Within rev-vdW-DF2, Hf2InC MAX phase is found to have a heat of formation of -0.75 eV atom⁻¹.